RuCoNiAl3 (P4mm) (+2% biaxial strain in the (110) plane) was studied in LAK, where its density of states N(E) averaged over approximately E_F ± 0.2 eV equals 0.330 states/eV per atom.
Within vdW-DF3-opt2, Rh3In (#139) (using the Pd3In cell parameters) is found to have a density of states N(E) averaged over approximately E_F ± 0.2 eV of 1.177 states/eV per atom and an average electron speed at the Fermi level of 1.688 10⁵ m/s.
MnTiNbAu (#99) was studied in DFT-r2SCAN, where its density of states N(E) averaged over approximately E_F ± 0.2 eV equals 0.697 states/eV per atom, its average electron speed at the Fermi level equals 3.585 10⁵ m/s, its degree of spin polarisation around E_F equals -29.98 % and its largest on-site spin moment equals 3.644 Bohr magnetons.
Within DFT (LDA), W2Nb (#63) is found to have a density of states N(E) averaged over approximately E_F ± 0.2 eV of 0.406 states/eV per atom.
Within DFT (LDA), HfTiSi (#129) (uniaxial strain ∥ [110]: +1.6%) is found to have a density of states N(E) averaged over approximately E_F ± 0.2 eV of 0.797 states/eV per atom, a strain energy E_s of 2.727 meV per atom and a uniaxial stress σ (positive in tension) of 3.585 GPa.
TiZn5 (Cmmm) was studied in DFT-PBEsol, where its density of states N(E) averaged over approximately E_F ± 0.2 eV equals 0.444 states/eV per atom, its G_Hill equals 56.16 GPa, its aggregate Young's modulus Y (VRH) equals 143.5 GPa, its VRH Poisson's ratio equals 0.277, its polycrystalline longitudinal elastic wave velocity v_l equals 4.994 km/s and its S-wave velocity of the polycrystalline material equals 2.772 km/s.
Within HISS, Ag2CdVTe4 (#121) (uniaxial strain ∥ [001]: -1.5%) (remark: doubtful: it relaxed to a cell whose proportions differ from the given one's by over 8%) is found to have a density of states N(E) averaged over approximately E_F ± 0.2 eV of 0.260 states/eV per atom, a degree of spin polarisation around E_F of 79.42 %, a largest on-site spin moment of 2.089 Bohr magnetons, a strain energy E_s of 0.571 meV per atom and a uniaxial stress σ (positive in tension) of -0.341 GPa.
Within r2SCAN+rVV10, BaMgGa3 (#119) is found to have a density of states N(E) averaged over approximately E_F ± 0.2 eV of 0.338 states/eV per atom.
LuCuAl (#186) (using the LuCuSn cell parameters) was studied in BEEF-vdW, where its density of states N(E) averaged over approximately E_F ± 0.2 eV equals 0.627 states/eV per atom.
Within MVS, TiTaNbRh (#216) (using the TiTaMoRh cell parameters) is found to have a density of states N(E) averaged over approximately E_F ± 0.2 eV of 0.876 states/eV per atom.
Within LAK, NbCu2Pt (#123) (using the NbRu2Pt cell parameters) is found to have a density of states N(E) averaged over approximately E_F ± 0.2 eV of 1.238 states/eV per atom and an average electron speed at the Fermi level of 2.832 10⁵ m/s.
VPdS2 (#187) was studied in DFT-HSE06, where its density of states N(E) averaged over approximately E_F ± 0.2 eV equals 0.323 states/eV per atom and its average electron speed at the Fermi level equals 4.609 10⁵ m/s.
Within r2SCAN+SOC, PtPdAgGa (#99) is found to have a density of states N(E) averaged over approximately E_F ± 0.2 eV of 0.261 states/eV per atom and an average electron speed at the Fermi level of 9.207 10⁵ m/s.
Ti2Ta5Hf (#139) was studied in TM, where its density of states N(E) averaged over approximately E_F ± 0.2 eV equals 1.734 states/eV per atom.
InGa3P2Bi2 (Amm2) was studied in TASK, where its density of states N(E) averaged over approximately E_F ± 0.2 eV equals 0.012 states/eV per atom.
Cu3Sn (#194) (shear strain of +2.25% between the [1-100] and [11-20] directions) was studied in OFR2, where its density of states N(E) averaged over approximately E_F ± 0.2 eV equals 0.284 states/eV per atom, its strain energy E_s equals 0.322 meV per atom and its shear stress τ equals 0.419 GPa.
Within DFT-HSE06, ZrWS3Te (#156) is found to have a density of states N(E) averaged over approximately E_F ± 0.2 eV of 0.287 states/eV per atom.
L10 VIr was studied in DFT-HSE06, where its density of states N(E) averaged over approximately E_F ± 0.2 eV equals 0.758 states/eV per atom and its average electron speed at the Fermi level equals 5.910 10⁵ m/s.
ScZrRh2 (#225) was studied in DFT-HSE06, where its density of states N(E) averaged over approximately E_F ± 0.2 eV equals 0.629 states/eV per atom and its average electron speed at the Fermi level equals 5.079 10⁵ m/s.
SrMg4Ge3 (P4/mmm) was studied in vdW-DF-C09, where its density of states N(E) averaged over approximately E_F ± 0.2 eV equals 0.157 states/eV per atom.
HfTiSe2Te2 (P3m1) (+1% biaxial strain in the (0001) plane) was studied in DFT-r2SCAN, where its density of states N(E) averaged over approximately E_F ± 0.2 eV equals 0.248 states/eV per atom.
GeSiC (#156) (at 6 GPa) was studied in DFT-PBEsol, where its density of states N(E) averaged over approximately E_F ± 0.2 eV equals 0.225 states/eV per atom.
Within DFT-HSE06, Sn5GeSi3C (Cm) (-4.5% biaxial strain in the (001) plane) is found to have a density of states N(E) averaged over approximately E_F ± 0.2 eV of 0.050 states/eV per atom, a strain energy E_s of 42.87 meV per atom and a ⟨σ_∥⟩ (tension positive) of -6.476 GPa.
ordered Sn0.6Ge0.1Si0.3 (#160) was studied in DFT-r2SCAN (remark: doubtful: the k-mesh, or the interpolation on it, may be too coarse), where its density of states N(E) averaged over approximately E_F ± 0.2 eV equals 0.099 states/eV per atom.
InAl3As4 (I4/mmm) was studied in DFT-HSE06, where its density of states N(E) averaged over approximately E_F ± 0.2 eV equals 0.396 states/eV per atom.
AgBS2 (C2/m) was studied in TM, where its density of states N(E) averaged over approximately E_F ± 0.2 eV equals 0.334 states/eV per atom.
Within DFT-HSE06, Hf2NbC2N (#107) (using the Hf2ZrC2N cell parameters) is found to have a density of states N(E) averaged over approximately E_F ± 0.2 eV of 0.248 states/eV per atom.
Hf2FeRh (#123) was studied in DFT-r2SCAN, where its density of states N(E) averaged over approximately E_F ± 0.2 eV equals 0.509 states/eV per atom, its average electron speed at the Fermi level equals 4.723 10⁵ m/s, its degree of spin polarisation around E_F equals 40.29 % and its largest on-site spin moment equals 1.527 Bohr magnetons.
Within DFT-HSE06, SrMgLa2 (Pmm2) (on the lattice of CaMgLa2) is found to have a density of states N(E) averaged over approximately E_F ± 0.2 eV of 0.953 states/eV per atom and an average electron speed at the Fermi level of 3.054 10⁵ m/s.
TaNi5 (F-43m) was studied in DFT-PBEsol, where its density of states N(E) averaged over approximately E_F ± 0.2 eV equals 0.741 states/eV per atom.
Within DFT-PBEsol, Ti3ZnAl3Si2 (#189) (using the Sc3ZnAl3Si2 cell parameters) is found to have a density of states N(E) averaged over approximately E_F ± 0.2 eV of 0.768 states/eV per atom, a degree of spin polarisation around E_F of 4.89 % and a largest on-site spin moment of 0.115 Bohr magnetons.
ScPdNi4 (#216) (uniaxial strain ∥ [110]: +3%) was studied in DFT-HSE06, where its density of states N(E) averaged over approximately E_F ± 0.2 eV equals 0.757 states/eV per atom, its strain energy E_s equals 6.462 meV per atom and its uniaxial stress σ (positive in tension) equals 5.510 GPa.